DFT results

OH-terminated amorphous WO3 (4.1 groups/nm², a model for natively oxidized W) compared to OH-terminated amorphous HfO2 (6.7 groups/nm²), initial uptake of tetrakis(dimethylamido)hafnium after the inhibitor bis(dimethylamino)dimethylsilane (100 Pa; a full layer wherever it stays), under 10 Pa of precursor by transition-state theory on optB88-vdW//r²SCAN+rVV10 (no better than guessing on published processes) (remark: r2SCAN+rVV10 missed its lab check on sticking probabilities; first steps on ideal surfaces, not a film's selectivity; one patch of a glass that a learned potential made; the limits are for a further step that takes 1 s or no time; this approach missed its lab check on selectivity; uptake on HfO2 is rough; uptake on oxidised W is rough) → lower limit of log10 of the uptake rate on oxidised W over that on HfO2 at 150 °C -10.1, lower limit of log10 of the uptake rate on oxidised W over that on HfO2 at 250 °C -7.8, lower limit of log10 of the uptake rate on oxidised W over that on HfO2 at 350 °C -6.3, upper limit of log10 of the uptake rate on oxidised W over that on HfO2 at 150 °C -3.1, upper limit of log10 of the uptake rate on oxidised W over that on HfO2 at 250 °C -2.1, upper limit of log10 of the uptake rate on oxidised W over that on HfO2 at 350 °C -1.5